Compound	Space group	Case	Functional	Remark	Result
(010) Ta<sub>2</sub>VC<sub>3</sub> surface	Immm	film 4.4 angstroms in thickness	GGA-PBE	doubtful: it includes the strain energy of another functional's geometry	surface formation energy 1.6 J/m²
ordered Al<sub>1.5</sub>Ga<sub>0.5</sub>O<sub>3</sub>	R3	Cd<sub>Ga</sub>, site fraction 1/4	r²SCAN	-	total spin magnetic moment of the cell 1 μB; largest atomic spin magnetic moment 0.115 μB
In4AlP3As2	R3m	(11-20) surface, 4.2 Å film	PET-OMAD-S+D3(BJ) (machine-learned potential)	-	surface formation energy 0.8 J/m²
LaYCo2O6	R32	-	GGA-PBE	-	volume per atom 11 Å³/atom
(11-20) ordered Cd<sub>0.5</sub>Hg<sub>0.5</sub>S<sub>0.5</sub>Se<sub>0.5</sub> surface	R3m	film 8.5 angstroms in thickness	Stillinger-Weber (force field)	-	surface formation energy 0.7 J/m²
Cd<sub>3</sub>SeTe<sub>2</sub>	I-4m2	neutral V<sub>Cd</sub> (next to 4 Te), 30-site supercell	GGA-PBE	-	total spin magnetic moment of the cell 0.006 μB; largest atomic spin magnetic moment 0.000 μB
Td-tungsten(IV) telluride	-	sheet, number of layers: 1	PBE+D3(BJ)	-	energy of cleavage 0.6 J/m²
ordered GeTe<sub>0.25</sub>Se<sub>0.75</sub>	-	sheet	PET-OMat-S (machine-learned potential)	-	alloy formation energy referenced to the corresponding GeSe and GeTe sheets 8.637 meV per atom
ordered BiSbS<sub>1.5</sub>Te<sub>1.5</sub>	Cm	sheet, number of layers: 1	LDA	-	calculated bandgap 0.6 eV
(110) MnFeNi surface	I4mm	film 3.5 angstroms in thickness	PET-OMat-S (machine-learned potential)	not the ground state	surface formation energy 2.2 J/m²
(100) Ca<sub>2</sub>Sb surface	I4/mmm	film 4.7 angstroms in thickness	GGA-PBEsol	-	ionization energy 2.8 eV
lithium bromide (LiBr)	I4/mmm	Se<sub>Br</sub>, 1-in-16 doping, with +2% equibiaxial strain parallel to (001)	GGA-PBE	-	substitution energy E<sub>sub</sub> 2.7 eV
ordered CdS<sub>0.25</sub>Se<sub>0.25</sub>Te<sub>0.5</sub>	Cm	-	GGA-PBEsol	-	cell length a 7.615 Å; lattice parameter b 4.410 Å; c-axis lattice parameter 14.62 Å; theoretical density 5.605 g/cm3; average nearest-neighbor distance ⟨d<sub>NN</sub>⟩ 2.654 Å; Cd–neighbour distance averaged over the 4 closest atoms 2.702 Å
ordered W<sub>0.5</sub>Mo<sub>0.5</sub>Se<sub>0.5</sub>Te<sub>1.5</sub>	C2/m	-	PW91	-	calculated min. direct gap 0.966 eV
Rb<sub>2</sub>SbCl<sub>6</sub>	Fm-3m	neutral O<sub>i</sub>, 36-atom cell, μ<sub>i</sub> = μ<sub>i</sub>(pure element)	LDA	doubtful: it includes the strain energy of another functional's geometry	formation energy E<sub>f</sub> -0.4 eV
Ga2SeS	Pmn21	(100) surface, 5.6 Å film	HSE06@PBE	-	calculated min. direct gap 0.984 eV